Calculated properties

formula  space group  system  functional  remark  result
tetragonal V4TaSi3  I4/mcm  -  PET-OMAD-S (machine-learned potential)  -  elastic constant C44 79.16 GPa; Poisson's ratio (Hill average) 0.265; longitudinal speed of sound in a polycrystal 6.745 km/s; transverse speed of sound in a polycrystal 3.817 km/s; elastic Debye temperature 531.4 K
rhombohedral CoRh  R-3m  +1.2% (11-20) biaxial strain  MACE-MPA-0 (machine-learned potential)  -  energy relative to the unstrained cell 4.976 meV/atom; mean in-plane stress, positive in tension 5.027 GPa
rhombohedral nickel trialuminide  R-3m  -1.5% (0001) biaxial strain  DFT-PBE  -  density of states within about 0.2 eV of the Fermi level 0.310 states/eV per atom; mean Fermi velocity 7.399 10⁵ m/s
cubic TaBaO3  Pm-3m  -3% (001) biaxial strain  WC  -  density of states within about 0.2 eV of the Fermi level 0.218 states/eV per atom
cubic BYNO  Fm-3m  -1.5% (110) biaxial strain  SevenNet-0 (machine-learned potential)  -  energy relative to the unstrained cell 5.566 meV/atom; mean in-plane stress, positive in tension -3.894 GPa
cubic lithium bismuthide  -  -  GLLB-SC  -  calculated smallest direct gap 1.822 eV
monoclinic Ag2BrI  C2/m  sheared by +1.2% between the [010] and [100] axes  DFT-PBE  -  calculated smallest direct gap 0.849 eV
Y3GaAs4  P3m1  at 8 GPa  HSE06@PBE  doubtful: the step to a band edge, which was taken from another method's bands, may not hold here  calculated band gap 0.67 eV